Calculated properties

formula & symmetry & case & functional & result \\
\hline
La3In2 & Immm & -2.4% biaxial strain in the (010) plane & r2SCAN+SOC & density of states N(E) averaged over approximately EF ± 0.2 eV 0.736 states/eV per atom; strain energy per atom 8.244 meV/atom; mean biaxial stress (tension positive) -1.784 GPa \\
Ta-Ru compound Ta3Ru & Fm-3m, no. 225 & - & hybrid DFT (HSE06) & density of states N(E) averaged over approximately EF ± 0.2 eV 0.520 states/eV per atom; mean carrier speed at the Fermi energy 5.375 10⁵ m/s \\